compound & case & theory & remark & result \\
\hline
marcasite-type osmium diphosphide & +2% axial strain along [100] at fixed cross-section & LDA & - & E$_{strain}$ 7.752 meV/atom; uniaxial stress (tension positive) 8.535 GPa \\
FeSe & sheet & PBEsol & doubtful & work function Φ 4.40 eV \\